| Formula | Space group | System | Method | net magnetization [μB per atom] |
|---|---|---|---|---|
| Cr2Al5Sn intermetallic | C2/m | - | DFT-PBE | 0.03 |
| Ni4TiGeO8 | F-43m | +0.75% biaxial strain in the (111) plane | DFT-PBE | 0.57 |